| Crystal | Space group | System | Method | Result |
|---|---|---|---|---|
| CuGaSnTe₄ | I4̄, no. 82 | - | HSE | cell volume per atom 31.8 A^3/atom |
| (210) NaAl₄W₃Re₄O₂₇ surface | Pc, no. 7 | - | r²SCAN | surface energy γ 1.15 J m-2 |
| LaCo₄Sn₃Sb₉ | R3, no. 146 | temperature: 300, bands: hse06, carriers: electrons, doping: 19 | phonons at Γ and the response to a field (r2SCAN+rVV10) | zero-frequency dielectric constant ε(0) given to AMSET 55.2; effective polar phonon frequency in energy units 16 meV |
| NaIn₄Se₅ | I4/m, no. 87 | - | r²SCAN | bulk modulus B 55 GPa |
| AgSbTe₃ | R3̄m, no. 166 | - | r2SCAN+D4 | crystallographic density Dx 7.15 g/cm3; formation energy ΔEcp relative to the most competing phases 50 meV/atom; D(EF) 0.49 per eV per atom |
| LiMgSi₃As₅ | Pna2₁, no. 33 | - | r²SCAN | crystallographic density Dx 3.64 g/cm3; cohesive energy 3.49 eV/atom |
| delafossite AgCoO2 | R-3m | temperature: 300, mass of: Ag, mass: 300.0 | Boltzmann equation in r2SCAN+U, with Ag's mass set to 300 | directionally averaged κL at 300 K from the r2SCAN+U phonon BTE with one element's mass altered 78.70 W/(m K); κL along the highest-κL direction with one element's mass modified (BTE, r²SCAN+U, 300 K) 99.34 W/(m K); lowest directional κL at 300 K (r2SCAN+U, phonon BTE, one element's mass altered) 37.42 W/(m K); ratio of highest to lowest directional lattice thermal conductivity at 300 K from the Boltzmann transport equation with r2SCAN+U and a modified atomic mass for one element 2.65; average κL without isotope scattering at 300 K (r2SCAN+U BTE, one element's mass changed) 80.11 W/(m K); mean phonon Γ/ω at 300 K (r2SCAN+U BTE, atomic mass of one species altered) 0.52 % |
| BaEr2PtO5 | Pnma | temperature: 300 | Boltzmann equation in r2SCAN | isotropic average of the lattice thermal conductivity at 300 K at the r2SCAN level 1.72 W/(m K); smallest principal value of the lattice thermal conductivity tensor at 300 K from the Boltzmann transport equation with r²SCAN 1.44 W/(m K); r2SCAN Boltzmann-transport lattice thermal conductivity anisotropy (highest/lowest direction) at 300 K 1.40; r2SCAN average phonon linewidth-to-frequency ratio at 300 K 3.6 %; relative coherence contribution to the lattice thermal conductivity at 300 K (BTE, r2SCAN) 28.00 % |
| CuAgAsP₃ | P2₁/c, no. 14 | - | r2SCAN+rVV10 | rigidity modulus 27 GPa; Young's modulus E 70 GPa |
| Sb₅Te₄ | P3̄m1, no. 164 | - | r2SCAN+rVV10 | net magnetization 0.00 μB per atom |
| AgScP₂S₆ | P3̄1c, no. 163 | - | r2SCAN+rVV10 | bulk modulus B 31 GPa |
| Ba₂SrCoO₄(O₂) | P1̄, no. 2 | - | r2SCAN+U | rigidity modulus 31 GPa; Young's modulus E 79 GPa |
| NaSbSeS | Cc, no. 9 | - | r2SCAN+rVV10 | rigidity modulus 12 GPa; Young's modulus E 30.2 GPa |
| (010) LaSc₃Te₆ surface | C2/m, no. 12 | - | r²SCAN | ionization potential (IP) 5.48 eV |
| (103) ThSnN surface | P4/nmm, no. 129 | - | r2SCAN+rVV10 | surface energy γ 1.18 J m-2 |
| (201̄) bismuth disulfide surface | C2/m, no. 12 | - | r2SCAN+rVV10 | surface energy γ 0.31 J m-2 |